Formula, Space group, System, Method, Remark, Result
TlGeI₃, "R3̄, No. 148", -, DFT (PBEsol), -, calculated lowest direct band-gap energy E_dir 1.798 eV
ordered Sc₀.₆Al₀.₄N, "R3̄m, No. 166", -, DFT (PBEsol), without LO-TO splitting, maximum zone-center phonon frequency (no LO-TO splitting) 733 cm^-1
ordered BaSe₀.₈Te₀.₂, "I4/m, No. 87", -, DFT (PBEsol), -, calculated band gap Eg 1.71 eV
YCuOS, "P4/nmm, No. 129", at 5 GPa, hybrid DFT (HSE06), -, lowest Γ-point phonon frequency excluding acoustic modes (imaginary reported as negative) 68.59 cm^-1